When a neutral Mn interstitial in stannite-type CuMn2InSe4 (space group I-42m) (32-atom cell, from the pure elements) is calculated with N12 (remark: doubtful: it includes the strain energy of another functional's geometry), the E_f is 1.80 eV.
When a neutral vacant Hg site (site 1 of 3) in Hg3S6Se2Zn5 (space group P3m1, trigonal) (48-atom supercell, referenced to the pure elements) is calculated with r2SCAN+rVV10, the E_f is 1.61 eV.
We ran LDA on a neutral vacant Cs site in Br3CsMg (space group P63/mmc, hexagonal) (30-atom supercell, referenced to the pure elements) (remark: doubtful: it includes the strain energy of another functional's geometry) and found that its E_f is 5.53 eV.
We ran SCAN+rVV10 on the neutral Ga self-interstitial in Ga5InSb6 (space group R3, rhombohedral) (24-atom supercell, referenced to the pure elements) (remark: doubtful: it includes the strain energy of another functional's geometry) and found that its E_f is 1.40 eV.
We ran r²SCAN on a neutral vacant S site (site 4 of 4) in Cu4MnS7Si2 (space group P1, triclinic) (28-atom supercell, referenced to the pure elements) and found that its E_f is 2.84 eV.
When a neutral vacant Zn site (site 3 of 8) in ordered ZnS0.125Se0.875 (space group P3m1, trigonal) (48-atom supercell, referenced to the pure elements) is calculated with r2SCAN+D3(BJ)-ATM (remark: doubtful: it includes the strain energy of another functional's geometry), the E_f is 3.75 eV.
When a neutral Re-on-Al antisite (site 5 of 6) in Re4Al11 (space group P-1) (30-atom cell, Re-rich) is calculated with r2SCAN+D3(BJ)+SOC (remark: doubtful: it includes the strain energy of another functional's geometry), the E_f is 1.40 eV.
When a neutral Au-on-Mg antisite in BaMgAu (space group P-6m2) (24-atom cell, from the pure elements) is calculated with LDA (remark: doubtful: it includes the strain energy of another functional's geometry), the E_f is -0.47 eV.
We ran HSE06 on a neutral Ir vacancy in IrZnGa4 (space group I4/mcm) (24-atom cell, from the pure elements) (remark: doubtful: it includes the strain energy of another functional's geometry) and found that its E_f is 2.39 eV.
We ran r²SCAN on a neutral vacant Ti site (site 1 of 3) in Ga6HfTi5 (space group Immm, orthorhombic) (36-atom supercell, referenced to the pure elements) and found that its E_f is 1.83 eV.
When a neutral vacant Ag site (6-fold site) in AgCl3Cs (space group I4/mmm, tetragonal) (40-atom supercell, referenced to the pure elements) is calculated with LDA (remark: doubtful: it includes the strain energy of another functional's geometry), the E_f is 1.41 eV.
We ran PBEsol on the neutral Pt self-interstitial in Pt2SrZr2 (space group I4/mmm, tetragonal) (25-atom supercell, referenced to the pure elements) and found that its E_f is -0.48 eV.
When a neutral vacant Co site in Co2Ti3W (space group P4/mmm, tetragonal) (24-atom supercell, referenced to the pure elements) is calculated with MACE-MPA-0 (machine-learned potential), the E_f is 1.90 eV.
We ran MACE-MPA-0 (machine-learned potential) on a neutral vacant Mg site in Ir2MgO6 (space group P42/mnm, tetragonal) (36-atom supercell, referenced to the pure elements) and found that its E_f is 6.45 eV.
When a neutral vacant Mg site in Cd2HgMgTe4 (space group Amm2, orthorhombic) (32-atom supercell, referenced to the pure elements) is calculated with PBEsol, the E_f is 3.36 eV.
We ran r2SCAN+rVV10 on a neutral Ru-on-Pt antisite in Sc3RuPt2 (space group P4/mmm) (24-atom cell, from the pure elements) (remark: doubtful: it includes the strain energy of another functional's geometry) and found that its E_f is 1.22 eV.
When a neutral vacant Te site in HfSeTe (space group C2/m, monoclinic) (36-atom supercell, referenced to the pure elements) is calculated with r²SCAN (remark: doubtful: it includes the strain energy of another functional's geometry), the E_f is 2.85 eV.
We ran PBEsol on a neutral vacant Se site (site 5 of 6) in a sheet of SSe3SnTi (36-atom supercell, referenced to the pure elements) and found that its E_f is 0.62 eV.
We ran r²SCAN on a neutral Tb vacancy in TbCuSi (space group P63/mmc) (24-atom cell, from the pure elements) (remark: doubtful: it includes the strain energy of another functional's geometry) and found that its E_f is 4.51 eV.
We ran HSE06 on a neutral B interstitial in Pd2CuIn (space group P4/mmm) (32-atom cell, from the pure elements) (remark: doubtful: it includes the strain energy of another functional's geometry) and found that its E_f is 0.81 eV.
We ran r2SCAN+rVV10+SOC on a neutral vacant Ir site in IrMgO6Zn2 (space group R3, rhombohedral) (40-atom supercell, referenced to the pure elements) and found that its E_f is 8.90 eV.
We ran BEEF-vdW on neutral Pt on the Rh site in La3PtRh2Sn3 (space group P31m, trigonal) (27-atom supercell, referenced to the pure elements) (remark: doubtful: it includes the strain energy of another functional's geometry) and found that its E_f is -0.63 eV.
When a neutral La-on-Y antisite in La3YGa4 (space group P4/mmm) (32-atom cell, from the pure elements) is calculated with PBEsol, the E_f is 0.16 eV.
When a neutral La-on-Sr antisite in SrLaPSe (space group R3m) (28-atom cell, from the pure elements) is calculated with HSE06 (remark: doubtful: it includes the strain energy of another functional's geometry), the E_f is -0.38 eV.